First-principles data

Task: estimate the OFR2 result for NbSiP [P4/nmm] (+1.5% [001]/[110] shear strain).
Answer: density of states within about 0.2 eV of the Fermi level 0.220 states/eV per atom, energy relative to the unstrained cell 0.256 meV/atom and shear stress 0.569 GPa

Task: estimate the r²SCAN+SOC result for LaGe (lanthanum monogermanide) [Pnma].
Answer: density of states within about 0.2 eV of the Fermi level 0.768 states/eV per atom

Q: What does BEEF-vdW give for Ti6ZnSn [Pm-3]?
A: The density of states within about 0.2 eV of the Fermi level is 1.279 states/eV per atom.

Q: What does r²SCAN+rVV10 give for A15 trimolybdenum silicide (using the Ti3Si cell parameters)?
A: The density of states within about 0.2 eV of the Fermi level is 0.499 states/eV per atom.

Task: estimate the PBEsol+D3 result for InGa2AsSb2 [P3m1] (-4.5% biaxial strain in the (10-10) plane, other dimensions held).
Answer: density of states within about 0.2 eV of the Fermi level 0.056 states/eV per atom

Task: estimate the OFR2 result for ZrMgSi [P-6m2].
Answer: density of states within about 0.2 eV of the Fermi level 0.342 states/eV per atom and mean Fermi velocity 4.111 10⁵ m/s

Q: What does LDA give for Hf2VS3Te3 [P3m1]?
A: The density of states within about 0.2 eV of the Fermi level is 0.491 states/eV per atom, the spin polarisation near the Fermi level is 52.29 % and the largest spin moment on one atom is 1.290 μB.

Task: estimate the TPSS result for WPd2Ag [P4/mmm] (ε_biax = +1.5% in the (001) plane).
Answer: density of states within about 0.2 eV of the Fermi level 0.460 states/eV per atom and mean Fermi velocity 5.556 10⁵ m/s

Task: estimate the HSE12s result for Au2AgAl [P4/mmm].
Answer: density of states within about 0.2 eV of the Fermi level 0.211 states/eV per atom and mean Fermi velocity 13.27 10⁵ m/s

Task: estimate the vdW-DF2 result for NbTiGe [I4/mmm] (using the HfTiGe cell parameters).
Answer: density of states within about 0.2 eV of the Fermi level 0.750 states/eV per atom

Q: What does r²SCAN give for MgRhCuIn [Pmmm]?
A: The density of states within about 0.2 eV of the Fermi level is 0.447 states/eV per atom, the mean Fermi velocity is 6.112 10⁵ m/s, the Drude plasma energy (mean over directions) is 6.062 eV and the resistivity times mean free path, ρλ (mean over directions) is 10.26 10⁻¹⁶ Ω m².

Task: estimate the rVV10 result for CrIrS [Cmcm].
Answer: density of states within about 0.2 eV of the Fermi level 0.598 states/eV per atom, shear modulus (Hill average) 49.21 GPa, Young's modulus (Hill average) 120.1 GPa and Poisson's ratio (Hill average) 0.220